Calculated properties

Within G0W0@ωB97X-D3(BJ)//ωB97X-D3(BJ), gaseous TeO (name: tellurium monoxide) (remark: not checked against measurements) is found to have a binding energy of occupied level 7, counted from the highest, with levels of like energy grouped of 28.0 eV and a binding energy of occupied level 8, counted from the highest, with levels of like energy grouped of 29.6 eV.
gaseous RuCp(CO)2 (name: dicarbonyl(cyclopentadienyl)ruthenium) was studied in G0W0@ωB97X-D3(BJ)//ωB97X-D3(BJ) (remark: not checked against measurements), where its binding energy of occupied level 7, counted from the highest, with levels of like energy grouped equals 9.9 eV, its binding energy of occupied level 8, counted from the highest, with levels of like energy grouped equals 10.1 eV, its binding energy of occupied level 9, counted from the highest, with levels of like energy grouped equals 10.7 eV, its binding energy of occupied level 10, counted from the highest, with levels of like energy grouped equals 13.3 eV, its binding energy of occupied level 11, counted from the highest, with levels of like energy grouped equals 13.6 eV and its binding energy of occupied level 12, counted from the highest, with levels of like energy grouped equals 14.1 eV.
gaseous GeMe3(OCH2CF3) (name: trimethyl(2,2,2-trifluoroethoxy)germane) was studied in G0W0@ωB97X-D3(BJ)//ωB97X-D3(BJ), where its binding energy of occupied level 7, counted from the highest, with levels of like energy grouped equals 14.7 eV, its binding energy of occupied level 8, counted from the highest, with levels of like energy grouped equals 14.9 eV, its binding energy of occupied level 9, counted from the highest, with levels of like energy grouped equals 15.3 eV, its binding energy of occupied level 10, counted from the highest, with levels of like energy grouped equals 15.5 eV, its binding energy of occupied level 11, counted from the highest, with levels of like energy grouped equals 16.2 eV and its binding energy of occupied level 12, counted from the highest, with levels of like energy grouped equals 16.7 eV.
gaseous GeEt2Cl2 (name: dichlorodiethylgermane) was studied in G0W0@ωB97X-D3(BJ)//ωB97X-D3(BJ), where its binding energy of occupied level 7, counted from the highest, with levels of like energy grouped equals 13.4 eV, its binding energy of occupied level 8, counted from the highest, with levels of like energy grouped equals 13.5 eV, its binding energy of occupied level 9, counted from the highest, with levels of like energy grouped equals 13.9 eV, its binding energy of occupied level 10, counted from the highest, with levels of like energy grouped equals 14.5 eV, its binding energy of occupied level 11, counted from the highest, with levels of like energy grouped equals 15.3 eV and its binding energy of occupied level 12, counted from the highest, with levels of like energy grouped equals 15.8 eV.